Computed values

| Compound | Space group | System | Functional | Remark | Result |
|---|---|---|---|---|---|
| SiC | P6_3mc | Si substituting for C at the Si-core vacancy-type Frank partial dislocation, 4H polytype, Burgers vector 1/4[0001], line along ⟨11-20⟩, fault plane (0001), lowest core structure found, one defect per 12.3 Å of line | HSE06 on r²SCAN geometries | the same calculation in r2SCAN missed its lab check in Si; the clean core has a lower form, which was corrected for; the core shifts or is rebuilt, so it depends on the defects' spacing | binding energy to the dislocation (positive if they attract, Fermi level 0.59 eV above the valence band) 4.08 eV; binding energy to the dislocation (positive if they attract, Fermi level 2.27 eV above the valence band) 4.08 eV |
| Ge | Fd-3m | substitutional S on the Ge site at the 30° Shockley partial dislocation, Burgers vector 1/6⟨112⟩, line along ⟨110⟩, glide plane (111), core structure: glide set, with its core atoms paired along the line, one defect per 16.1 Å of line | HSE06 on r²SCAN geometries | the same calculation in r2SCAN missed its lab check in Si; an electronic state is unsure | binding energy to the dislocation (positive if they attract, Fermi level 0.11 eV above the valence band) 0.73 eV; binding energy to the dislocation (positive if they attract, Fermi level 0.61 eV above the valence band) 1.28 eV |
| GaAs | F-43m | interstitial Ni at the As core of the vacancy-type Frank partial dislocation, Burgers vector 1/3⟨111⟩, line along ⟨110⟩, fault plane (111), lowest core structure found, one defect per 16.0 Å of line | HSE06 on r²SCAN geometries | the same calculation in r2SCAN missed its lab check in Si; the clean core has a lower form, which was corrected for; includes the potential of a charged line, which depends on the cell | binding energy to the dislocation (positive if they attract, Fermi level 0.26 eV above the valence band) 1.45 eV; binding energy to the dislocation (positive if they attract, Fermi level 1.22 eV above the valence band) 1.38 eV |
| Si | Fd-3m | undissociated screw dislocation with interstitial He at its core,, Burgers vector 1/2⟨110⟩, line along ⟨110⟩, core structure: glide set, reconstructed with a double period, one defect per 15.4 Å of line | dielectric-dependent r²SCAN hybrid on r²SCAN geometries | the same calculation in r2SCAN missed its lab check; the clean core has a lower form, which was corrected for | binding energy to the dislocation (positive if they attract, charge 0) 0.65 eV |